DFT results

[r²SCAN] Zn2CaBa2(001) in I4/mmm (remark: on (001), next to Ba, Ca and Zn): barrier to splitting adsorbed N2 in r2SCAN = 0.47 eV, transition-state energy for splitting N2 in r2SCAN = -0.44 eV, energy of N2's fragments side by side in r2SCAN = -1.90 eV